zinc-blende GaAs (F-43m); HSE06 (partly with r2SCAN force constants); highest phonon frequency ν_max: 8.83 THz; direction-averaged vST: 2.88 km/s; directionally averaged fast transverse sound velocity: 3.23 km/s; compressional wave speed averaged over propagation directions: 5.16 km/s
3C-silicon carbide (F-43m), Au(Si) defect; DFT-HSE06; ZPL for capture of a valence-band hole (initial charge state -1): 1.64 eV; Franck–Condon shift for hole capture at charge -1: 0.25 eV; ⟨ħω⟩ (h⁺ capture, initial q = -1): 81 meV; lower bound on the HR factor for hole capture at charge -1: 3.0; ΔEb (classical, nonradiative hole capture, q = -1): 1.97 eV; emission maximum assuming radiative hole capture by a center of charge -1: 1.39 eV
Q³ α-cristobalite SiO2(101) surface (4.9 SiOH nm⁻²), band of the O-H stretch of weakly hydrogen-bonded OH bonded to Si (2 modes per cell) at the reacting site before the step O-HfCl3* + H2O → O-HfCl2(OH)* + HCl (earlier: HfCl4 binds at O-H and loses Cl as HCl), A_cell = 1.6 nm²; r2SCAN+rVV10 (remark: such values missed their lab check in r2SCAN+rVV10; rough for a hydrogen-bonded group); anharmonic frequency (Morse estimate): 3589 cm⁻¹
bare rutile SnO2(110), Cl atom (in Cl3Hf; bonded to Hf, and to Sn of the surface; one of 2 alike) of the adsorbed product of the step HfCl4 → HfCl3* + Cl*, coverage 0.78 per nm²; r2SCAN ΔSCF on r2SCAN+rVV10 geometries (remark: not checked against measurements; the product may have lower forms); Cl 2p3/2 binding energy minus that of Cl bonded to Hf in gaseous HfCl4: -0.66 eV; Cl 2p3/2 binding-energy shift excluding final-state relaxation, relative to Cl bound to Hf in gaseous HfCl4: 0.72 eV; core-hole screening part of the Cl 2p3/2 CLS relative to Cl bonded to Hf in an isolated HfCl4 molecule: -1.38 eV
surface decomposition of CH2CHCHC* to CHCHCHC* + H* on the Si termination of Mo3Si(110); harmonic transition-state theory on rev-vdW-DF2 (remark: this method missed its lab check on barriers); decadic logarithm of the forward rate coefficient in s⁻¹ at 200 °C: 5.9; decadic logarithm of the forward rate coefficient in s⁻¹ at 300 °C: 7.1; decadic logarithm of the forward rate coefficient in s⁻¹ at 400 °C: 7.9; lg(k_rev/s⁻¹) at 300 °C, site-normalised, unit coverages: 8.3
dissociative ionization of gas-phase TaCl3Br2 by electron impact to give TaCl3Br⁺ + Br + 2e⁻; r2SCAN-D4//ωB97X-D3(BJ) (remark: not checked against measurements); Eth (thermochemical, 0 K): 10.04 eV
gas-phase ion-pair formation e⁻ + Co(NH2)(chd) → Co(chd)⁺ + NH2⁻ + e⁻, chd: 1,3-cyclohexadiene; B2GP-PLYP-D3(BJ)//ωB97X-D3(BJ) (remark: not checked against measurements; a ground state's spin is unsure; spin-contaminated); Eth (thermochemical, 0 K): 8.03 eV
perovskite-structured BaZrO3, (001)-oriented film under -2% biaxial strain, space group I4/mcm, pseudocubic axes with a ≤ b, single domain, 0 K, constant strain; DFT-PBEsol (remark: not checked against measurements); ΔD/(ε0 ΔE) normal to the film between E = ±1 MV/cm: 60.3; induced out-of-plane polarisation at a field of 1 MV/cm: 5.25 μC cm⁻²; out-of-plane energy storage density at 1 MV/cm: 2.59 J/cm³
an O vacancy in amorphous In-Ga-Zn oxide (In:Ga:Zn = 1:1:4), 156-atom sample no. 5; HISS + transition-state theory with r2SCAN prefactors (remark: a learned potential made the glass; not checked against measurements; the highest saddle's energy is only estimated; corrected for the glass's own relaxation); log₁₀ D_eff (cm² s⁻¹) at 100 °C, accounting for trapping in charge state 0, with the Fermi level at the conduction-band minimum: -24.0; log₁₀ D_eff (cm² s⁻¹) at 200 °C, accounting for trapping in charge state 0, with the Fermi level at the conduction-band minimum: -19.0; log₁₀ D_eff (cm² s⁻¹) at 300 °C, accounting for trapping in charge state 0, with the Fermi level at the conduction-band minimum: -15.8; log₁₀ D_eff (cm² s⁻¹) at 400 °C, accounting for trapping in charge state 0, with the Fermi level at the conduction-band minimum: -13.6
the gas-phase ion-pair formation e⁻ + GeMe(NH2)2 → GeMe(NH2)⁺ + NH2⁻ + e⁻; r2SCAN-D4//ωB97X-D3(BJ) (remark: not checked against measurements); Eth (thermochemical, 0 K): 9.42 eV
Ti adatom on a freestanding 1T-phase ZrS2 monolayer; DFT-HSE06 (remark: such values missed their lab check); trap level Et − Ev (+1/+2): 1.13 eV; trap depth Ec − Et (+1/+2): 0.92 eV; vacuum-aligned ε(+2/+1): -5.98 eV; trap level Et − Ev (0/+1): 1.64 eV; donor ionization energy (0/+1): 0.41 eV; vacuum-aligned ε(+1/0): -5.46 eV
amorphous InGaZnO4 (a-InGaZnO4), O atom (neighbours Ga at 1.96 Å (which has 5 O), Zn at 1.97 Å (4 O), In at 2.11 Å (6 O), In at 2.23 Å (6 O)), defect-free, melt-quenched sample 2, broadened by 1 eV, energy scale aligned to the experimental peak of ZnO; LAK with a full core hole on r2SCAN geometries (remark: not checked against measurements; a learned potential made the glass); O K-edge XANES peak height (absolute cross section, peak 1 of 3): 1.19 Mb; O K-edge XAS intensity at the top of peak 2 of 3 (as a cross section): 0.74 Mb; maximum cross-section of the 3rd of 3 peaks in the O K-edge absorption spectrum: 0.67 Mb
amorphous ternary oxide containing indium and zinc in a mole ratio of 1 to 5, Zn atom (bonded to 4 O; 2.43 Å from the defect) at interstitial H (charge -1; as a hydroxyl; nearest metals Zn at 2.4 Å, Zn at 2.4 Å, Zn at 2.6 Å, Zn at 2.8 Å and Zn at 2.9 Å); DFT-r2SCAN (remark: not checked against measurements; a learned potential made the glass; it may ionize in a larger cell; metals trap two of the electrons, and in HSE06 such forms are almost never as stable as charge +1; includes a lasting rearrangement of the glass; without the cell's charged background, about 0.2 eV higher per unit of positive charge; with the core hole its sign may differ); Zn 1s binding energy shift in the initial-state approximation, relative to the Zn mean in the pristine film: -0.25 eV; Zn 1s binding energy shift without final-state effects, relative to the same atom in the absence of the defect: -0.39 eV
amorphous ternary oxide containing gallium and zinc in a mole ratio of 1 to 2, Zn atom (bonded to 4 O; 3.75 Å from the defect) at an O vacancy holding one H (charge -1; as H on metal; the missing O was bonded to 2 Ga and 2 Zn; nearest metals Ga at 1.8 Å, Zn at 2.6 Å, Zn at 2.8 Å, Zn at 3.3 Å and Zn at 3.4 Å); HSE06 on r2SCAN geometries (remark: such values missed their lab check; a learned potential made the glass; metals trap two of the electrons, and in HSE06 such forms are almost never as stable as charge +1; includes a lasting rearrangement of the glass); nuclear quadrupole coupling constant C_Q of ⁶⁷Zn: 18.5 MHz
TiI4(ads) → TiI3(ads) + I(ads) on TiSi(210) (Si termination, b < c < a setting); r2SCAN+rVV10//rev-vdW-DF2 (remark: this method puts whole depositions too far uphill); ΔE of reaction with adsorbates at infinite separation: -0.25 eV
decomposition of adsorbed Al(CH3CH(CH2)CH3)3F to adsorbed Al(CH3CH(CH2)CH3)3 and adsorbed F on IrAl(110) terminated by both Al and Ir; r2SCAN+rVV10//rev-vdW-DF2 (remark: the same calculation in rev-vdW-DF2 missed its lab check; a bond is so stretched that an adsorbate may be little more than its pieces; the barrier may be far too high, as the path may not begin at the reactant's lowest pose); activation barrier relative to the adsorbed reactant: 1.21 eV
vacuum-separated ZrO2 (111) slab containing 5 cation planes and constructed from the non-centrosymmetric orthorhombic structure (space group Pca2_1), P ∥ c, 4 × (O → NH) per face, 46 Å² cell; LDA on r2SCAN+rVV10 geometries (remark: not checked against measurements); parent bulk phase energy with the monoclinic (P21/c) bulk set to zero: 40.1 meV per cation
clean Cu(111), reaction [C6H13S]* + Ru(EtCp)2 → EtCp* + [C6H13S]Ru(EtCp) (Ru(EtCp)2 = bis(ethylcyclopentadienyl)ruthenium) at a full inhibitor layer of hexanethiol (bound by HexSH → C6H13S* + ½ H2; 6.1 per nm²), slab cell with a surface area of 1.48 nm²; r2SCAN+rVV10 (remark: not checked against measurements; a structure isn't fully relaxed; an inhibitor lifts off the surface, over an unknown barrier; from a constrained structure, not a true saddle; its electronic state is in doubt); transition-state energy referenced to the reactants at infinite separation: 6.68 eV; activation barrier from the adsorbed state: 7.14 eV
electron-impact cracking of SiH(CF3) gas to SiH⁺ + CF3 + 2e⁻; ωB97M-V//ωB97X-D3(BJ) (remark: not checked against measurements); Eth (thermochemical, 0 K): 10.87 eV
rutile TiO2 supercell (8 formula units) containing 1 oxygen vacancy and 2 Y substituting for Ti, most energetically favorable configuration examined, (101) film epitaxially constrained to the RuO2 lattice, symmetry P1, ideal rutile parent-cell axes; PBEsol on r2SCAN+rVV10 geometries (remark: not checked against measurements; the rutile cell is partly reconstructed); mean Born effective charge Z*aa of Ti: 5.24 e; avg. Ti Born effective charge (BEC, bb component): 5.20 e; average dynamical effective charge of titanium in the c direction: 5.87 e; mean Born effective charge Z*aa of Y: 4.06 e; avg. Y Born effective charge (BEC, bb component): 4.11 e; average dynamical effective charge of yttrium in the c direction: 4.10 e
clean Si(001)-(2×1) surface, band of the antisymmetric Si-H stretch of SiH3 bonded to Si (2 modes per cell) at the reacting site after the step SiH4(g) → SiH3* + H* (at the two atoms of one dimer (bare Si and bare Si)), A_cell = 2.4 nm²; rev-vdW-DF2 (remark: not checked against measurements; the product may have lower forms); infrared intensity per cell for polarization perpendicular to the surface: 17 km/mol
reaction AlH2(N(CH3)3)* → AlH(N(CH3)3)* + H* on Al-terminated γ-TiAl(110); optB88-vdW//rev-vdW-DF2 (remark: this method puts whole depositions too far uphill); ΔE of reaction with adsorbates at infinite separation: -0.20 eV
amorphous mixed oxide of indium, gallium and zinc in the atomic proportions 2:2:1, O atom (neighbours Ga at 1.82 Å (which has 4 O), Ga at 1.88 Å (6 O), Ga at 2.07 Å (5 O); 2.54 Å from the defect) at interstitial H (charge -1; as H on metal; nearest metals Ga at 1.8 Å, In at 2.0 Å, In at 2.7 Å, In at 3.0 Å and Ga at 3.0 Å); DFT-r2SCAN (remark: not checked against measurements; a learned potential made the glass; usually not the lowest form at this charge; without the cell's charged background, about 0.2 eV higher per unit of positive charge; with the core hole its sign may differ); O 1s binding energy shift in the initial-state approximation, relative to the O mean in the pristine film: -0.33 eV; O 1s binding energy shift without final-state effects, relative to the same atom in the absence of the defect: -0.47 eV
Cu2O(100) (native Cu oxide model, 5.6 bridging OH/nm²) vs. a-SiO2 (4.1 OH/nm²), initial uptake of tricarbonyl(trimethylenemethane)ruthenium after the inhibitor butylphosphonic acid (100 Pa; a layer with a one-molecule gap in each cell wherever it stays), under 10 Pa of precursor; transition-state theory on HSE06-D3(BJ)//r2SCAN+rVV10 (no better than guessing on published processes) (remark: r2SCAN+rVV10 missed its lab check on sticking probabilities; first steps on ideal surfaces, not a film's selectivity; one patch of a glass that a learned potential made; the reference surface relaxed to a lower form; the slab has a lower form; this approach missed its lab check on selectivity; uptake on SiO2 may be too high; uptake on oxidised Cu is rough); decades of uptake selectivity, oxidised Cu over SiO2, at 150 °C: -31.0; decades of uptake selectivity, oxidised Cu over SiO2, at 250 °C: -25.0; decades of uptake selectivity, oxidised Cu over SiO2, at 350 °C: -20.9